Calculated properties

Compound	System	Theory	Remark	E_vac − E_CBM(bulk) averaged over both faces [eV]
free-standing (111) slab of nonpolar orthorhombic (Pbcn) HfO2 with 5 cation layers	indexed on a 4.9 × 5.7 × 5.2 Å cell, at +3% biaxial strain, bare	r2SCAN+rVV10	not checked against measurements; the k-mesh can miss a band edge	2.53
a free-standing (110) film of 8 cation layers cut from monoclinic (P21/c) Hf0.5Zr0.5O2	Hf and Zr in alternate planes, with 3 × (O replaced by NH) on each face per 38 Å² cell	r2SCAN+rVV10	not checked against measurements; sensitive to the arrangement of H; the k-mesh can miss a band edge	1.08
a free-standing (100) film of 6 cation layers cut from brookite (Pbca) TiO2	indexed on a 9.2 × 5.4 × 5.1 Å cell, at -2% biaxial strain, bare	HSE06 on r2SCAN+rVV10 geometries	not checked against measurements; the k-mesh can miss a band edge	4.78
a free-standing (111) film of 3 cation layers cut from monoclinic (P21/c) ZrO2	bare	one-shot HSE06 on r2SCAN+rVV10 orbitals and geometries	not checked against measurements; the k-mesh can miss a band edge	2.64